Calculated properties

## rock salt Al0.67Sc0.33N with Ga on 33.3% of the cation sites, stress-free, one quasi-random Sc16Al16Ga16N48 cell
LDA results
remark: the same calculation in HSE06 missed its lab check
calculated energy band gap (counting any defect levels): 1.49 eV

## perovskite SrTiO₃:Zr (1 Zr_Ti per 4 f.u.), P1 film in (110) orientation, strained -2% along both in-plane directions
DD-PBE0 on r2SCAN+rVV10 geometries results
remark: not checked against measurements; for one orientation of the dopants
calculated energy band gap: 4.00 eV